DFT results

With PET-OMat-S (machine-learned potential), we obtain for tetragonal AlFe2GaHf2Ir2 (space group #115) (superlattice with a 2 + 2 repeat) a volume of 15 Å³/atom.